Calculated properties

[PBE] Sr₂SnHfO₆ in P4/mmm: D_calc = 6.704 g/cm3, mean distance to the closest neighbouring atom = 2.226 angstrom, cell parameter a = 4.139 angstrom, unit cell dimension c = 8.217 angstrom, average distance from the Sn site to its 6 nearest neighbors = 2.060 angstrom
[r2SCAN] Cu₂HN in R3m: D_calc = 6.147 g/cm3, mean distance to the closest neighbouring atom = 1.515 angstrom, cell parameter a = 3.598 angstrom, unit cell dimension c = 10.27 angstrom, average distance from the Cu site to its first coordination shell = 2.366 angstrom
[PBEsol] WS2 in Fd-3m: D_calc = 8.177 g/cm3, mean distance to the closest neighbouring atom = 2.413 angstrom, cell parameter a = 9.305 angstrom, average distance from the W site to its 6 nearest neighbors = 2.413 angstrom [experiment: WS2 (hexagonal, P63/mmc): density 7.5 g/cm³ (298 K)]
[PBE] AuGaTe₂ in C2/m: D_calc = 8.676 g/cm3, mean distance to the closest neighbouring atom = 2.914 angstrom, cell parameter a = 7.208 angstrom, lattice parameter b = 4.156 angstrom, unit cell dimension c = 7.082 angstrom, ∠(a, c) of the conventional cell = 109.7 degrees
[PBEsol] SrPb2Zr3O9 in Amm2: D_calc = 7.080 g/cm3, mean distance to the closest neighbouring atom = 2.114 angstrom, cell parameter a = 12.38 angstrom, lattice parameter b = 5.848 angstrom, unit cell dimension c = 5.961 angstrom, average distance from the Sr site to its 5 nearest neighbors = 2.670 angstrom
[PBE] ordered In₀.₅Ga₀.₂₅Al₀.₂₅Sb in Cm: D_calc = 5.087 g/cm3, mean distance to the closest neighbouring atom = 2.742 angstrom, cell parameter a = 16.84 angstrom, lattice parameter b = 4.534 angstrom, unit cell dimension c = 7.850 angstrom, ∠(a, c) of the conventional cell = 117.6 degrees
[PBE] ZrWO₄ in Pc: D_calc = 8.306 g/cm3, mean distance to the closest neighbouring atom = 2.060 angstrom, cell parameter a = 5.091 angstrom, lattice parameter b = 5.074 angstrom, unit cell dimension c = 5.373 angstrom, ∠(a, c) of the conventional cell = 102.4 degrees
[PBEsol] stannite-type Cu₂CdSnTe₄: D_calc = 6.111 g/cm3, mean distance to the closest neighbouring atom = 2.618 angstrom, cell parameter a = 6.201 angstrom, unit cell dimension c = 12.28 angstrom, average distance from the Te site to its 4 nearest neighbors = 2.682 angstrom [experiment: density 6.1318 g/cm³ (tetragonal, calculated from lattice parameters, X-ray diffraction), a = 6.198, c = 12.256 Å (tetragonal)]
[PBEsol] Pb5C3 in Pmm2: D_calc = 9.883 g/cm3, mean distance to the closest neighbouring atom = 2.401 angstrom, cell parameter a = 3.703 angstrom, lattice parameter b = 8.646 angstrom, unit cell dimension c = 5.626 angstrom, average distance from the Pb site to its first coordination shell = 2.505 angstrom
[PBE] WNbO₄ in Cmmm: D_calc = 8.096 g/cm3, mean distance to the closest neighbouring atom = 2.009 angstrom, cell parameter a = 7.034 angstrom, lattice parameter b = 7.101 angstrom, unit cell dimension c = 2.798 angstrom
[PBEsol] Mg₃S₂Se in P3m1: D_calc = 2.525 g/cm3, mean distance to the closest neighbouring atom = 2.464 angstrom, cell parameter a = 4.059 angstrom, unit cell dimension c = 9.959 angstrom, average distance from the Mg site to its 4 nearest neighbors = 2.488 angstrom
[rev-vdW-DF2] WZrS₂Se₂ in P3m1: D_calc = 6.424 g/cm3, mean distance to the closest neighbouring atom = 2.536 angstrom, cell parameter a = 3.497 angstrom, unit cell dimension c = 12.13 angstrom, average distance from the Zr site to its 6 nearest neighbors = 2.596 angstrom